Computed values

At the HSE06 level, Na<sub>3</sub>Ca<sub>2</sub>PaO<sub>6</sub> (space group C2/m) shows a calculated smallest direct gap of 5.45 eV, a calculated band-gap energy (incl. SOC) of 5.21 eV and a calculated lowest direct bandgap including spin-orbit interaction of 5.21 eV.